Simulation summary

Formula; Case; Functional; Remark; Result
fluorinated monoclinic HfO2(-111), with 18.3 F per nm²; ligand transfer F* + Zn(C2H5)2 → C2H5* + ZnF(C2H5), which hands C2H5 to a top Hf atom (originally bonded to 5 F and 3 O), 1.31 nm² cell; r²SCAN+rVV10; "the starting site has a lower form; the surface is metastable, as it has a lower form"; "transition-state Bader charge of the reacting F atom -0.74 e; transition-state Bader charge of the reacting Zn atom 0.90 e; transition-state Bader charge of the reacting C atom -0.54 e"
Mo(110) with 0.9 F/nm² on the terrace; etch step *MoF2 + *F → MoF3(g) (the Mo is an adatom, and takes F from the terrace), simulation cell with a 1.12 nm² cross-section parallel to the surface; r²SCAN+rVV10; -; transition-state Bader charge of the reacting F atom -0.73 e